According to PBE0-D3(BJ), the gas-phase reaction Si(NMe2)3(NEt2) → Si(NMe2)2(NEt2) + NMe2 (remark: not checked against measurements) has a BDE at 298 K of 389.4 kJ/mol and an entropy change of the reaction at 298 K and 1 bar of 219 J/(mol K).